DFT results

## gaseous C3F6, name: hexafluoropropene
ωB97M-V//ωB97X-D3(BJ) results
vertical ionization potential: 10.90 eV
adiabatic ionization potential: 10.30 eV
adiabatic electron affinity EA_ad: 0.29 eV

## gaseous GaH(OH2), name: aquahydridogallium
r²SCAN-D4//ωB97X-D3(BJ) results
remark: not checked against measurements
vertical ionization potential: 7.57 eV
adiabatic ionization potential: 7.22 eV
AEA (anion consists of loosely bound fragments): 0.45 eV
vertical detachment energy of the anion (weakly bound fragments): 0.72 eV